Simulation summary

With DFT (r2SCAN), we obtain for Mn24Fe5 in Fmm2, orthorhombic an electrons per atom (filled shells, Mn 3d) of 5.7, a band centre from the Fermi level (filled shells, Mn 3d) of -3.00 eV, an electrons per atom (filled shells, Fe 3d) of 6.7 and a band centre from the Fermi level (filled shells, Fe 3d) of -2.56 eV.
Calculations on Sr6Bi2ON in Fm-3m, cubic with r²SCAN+rVV10 yield an electrons per atom (filled shells, N 2p) of 4.9 and a band centre from the Fermi level (filled shells, N 2p) of -2.92 eV.
With DFT (r2SCAN), we obtain for PdAuIn4 in P4/mmm an electrons per atom (filled shells, In 5p) of 2.0 and a band centre from the Fermi level (filled shells, In 5p) of -3.39 eV.
With DFT (r2SCAN), we obtain for K2HF in R-3m an electrons per atom (filled shells, K 3p) of 6.0, a band centre from the valence band top (filled shells, K 3p) of -12.72 eV, an electrons per atom (filled shells, H 1s) of 1.6, a band centre from the valence band top (filled shells, H 1s) of -0.27 eV, an electrons per atom (filled shells, F 2p) of 5.8 and a band centre from the valence band top (filled shells, F 2p) of -3.25 eV.
Calculations on TaMnIrAl in F-43m with DFT (r2SCAN) yield an electrons per atom (filled shells, Ta 5d) of 3.9, a band centre from the valence band top (filled shells, Ta 5d) of -3.53 eV, an electrons per atom (filled shells, Mn 3d) of 6.1, a band centre from the valence band top (filled shells, Mn 3d) of -1.32 eV, an electrons per atom (filled shells, Ir 5d) of 7.9 and a band centre from the valence band top (filled shells, Ir 5d) of -4.14 eV.
Calculations on YCuGa4 in Cmcm, orthorhombic with DFT (r2SCAN) yield an electrons per atom (filled shells, Ga 4p) of 2.1 and a band centre from the Fermi level (filled shells, Ga 4p) of -3.91 eV.
Calculations on KLiPO3F·H2O in P21/c, monoclinic with DFT (r2SCAN) yield an electrons per atom (filled shells, K 3p) of 6.0, a band centre from the valence band top (filled shells, K 3p) of -11.03 eV, an electrons per atom (filled shells, H 1s) of 0.4, a band centre from the valence band top (filled shells, H 1s) of -6.56 eV, an electrons per atom (filled shells, P 3p) of 1.1 and a band centre from the valence band top (filled shells, P 3p) of -4.50 eV.
Calculations on Nb5Fe6Al in Immm with DFT (r2SCAN) yield an electrons per atom (filled shells, Nb 4d) of 4.3, a band centre from the Fermi level (filled shells, Nb 4d) of -2.68 eV, an electrons per atom (filled shells, Fe 3d) of 6.8, a band centre from the Fermi level (filled shells, Fe 3d) of -2.17 eV, an electrons per atom (filled shells, Al 3p) of 2.5 and a band centre from the Fermi level (filled shells, Al 3p) of -3.40 eV.